First-principles data

With BEEF-vdW on rescaled rev-vdW-DF2 geometries, we obtain for Mo_Si in TaSi2(10-12) (Si-terminated, top-plane site) (off-site relaxation of Mo) (remark: the same calculation in rev-vdW-DF2 missed its lab check on pure metals) a Mo_Si defect formation energy with chemical potentials from solid Mo and solid Si of 2.29 eV and a solute segregation energy (zero at the corresponding site 4.2 Å deep, negative where this site is more stable) of 0.18 eV. Calculations on formation of the F⁺ fragment ion from gaseous CF3COF⁺ by neutral loss of CF2CFO (parent molecule: trifluoroacetyl fluoride) with ωB97M-V//ωB97X-D3(BJ) (remark: not checked against measurements) yield an E_diss at 0 K of 10.16 eV. With TASK, we obtain for an O vacancy with added NH near the interface of amorphous HfO2 on amorphous In3GaZn2O8 (a-In3GaZn2O8 side of interface 1, d = 0.5 Å) (remark: one site in one model; one charge is only metastable; the glass itself may hold the carrier; the passivant doesn't stay bonded at the defect; the same calculation in HSE06 missed its lab check) a (+1/0) charge transition level above the a-In3GaZn2O8 VBM of -0.72 eV. With B3LYP-D4/C-PCM with no outer waters, we obtain for aqueous-phase [In(OH)3(H2O)3] (octahedral, S = 0) a minimum indium–oxygen bond length to an OH ligand of 2.082 angstrom, a length of the longest indium–hydroxide bond of 2.106 angstrom, a shortest indium–water bond length of 2.360 angstrom and a length of the longest indium–water bond of 2.403 angstrom.